DFT results

Formula, Symmetry, Case, Theory, Result, experiment
A15 V3Pd, Pm-3n, -, r2SCAN, density ρ 7.79 g/cc; formation energy with respect to competing phases 2 meV per atom; atomisation energy per atom 4.67 eV atom⁻¹; density of states at the Fermi energy 0.86 per eV per atom, -
Co13Ni2 intermetallic, P-1, -, r2SCAN, V/N 10.9 Å³/atom, -
Fe2Co3Al intermetallic, Cmmm, (110) surface plane, r2SCAN, E_surf 2.81 J/m², -
NbW intermetallic, Cmmm, -, r2SCAN, enthalpy of formation -0.04 eV atom⁻¹, -
Rb2SiS3, C2/m, -, HSE06, calculated VBM–CBM gap 3.93 eV, -
KMgAsO4, Pna21, -, r2SCAN, density ρ 3.03 g/cc; formation energy with respect to competing phases 38 meV per atom; atomisation energy per atom 4.52 eV atom⁻¹, -
La11ScAu12Bi16, P-4, -, PBEsol, calculated VBM–CBM gap 0.38 eV, -
indium vanadium oxide In2V2O7, Fd-3m, -, HSE06, calculated VBM–CBM gap 1.94 eV, -
sodium rhodium telluride NaRhTe2, P-3m1, -, r2SCAN+rVV10, enthalpy of formation -0.69 eV atom⁻¹, -
(11-1) La24In7SbO48 surface, Cm, -, r2SCAN, E_surf 0.93 J/m², -
Cd2GaBi5 intermetallic, Cm, -, r2SCAN+rVV10, V/N 29.3 Å³/atom, -
Nb2Mn3Al intermetallic, P63/mmc, -, r2SCAN, energy gain of noncollinear order over the lowest collinear state 0.0 meV per magnetic atom; energy gain of noncollinear order at fixed geometry 0.0 meV per magnetic atom; E(lowest coplanar or collinear) − E(noncoplanar) 0.0 meV per magnetic atom; energy gain of the lowest magnetic state found (collinear or noncollinear) over the trial's own order 0.0 meV per magnetic atom; net magnetization per magnetic atom after relaxation of the spin directions 0.00 μB; net magnetization μ₀M with unconstrained spin directions 0.00 T, -
potassium bismuth oxide K3BiO3, I-43m, (100) surface plane, r2SCAN, valence band maximum below the vacuum level 3.68 eV, -
CsLiZnTe2, I-4m2, neutral Zn vacancy, r2SCAN+rVV10, change in net magnetic moment per vacancy 0.00 μB, -
Al4GeO8, C2/m, -, HSE06, calculated smallest valence-to-conduction band separation at the same k-point 6.05 eV; calculated energy gap including spin-orbit interaction 5.99 eV; density ρ 4.00 g/cc; formation energy with respect to competing phases 13 meV per atom, Al4GeO8 (phase not stated): density 3.63 g/cm³
HfNb2Mo, Fm-3m, (331) surface, r2SCAN, work function φ 3.93 eV, -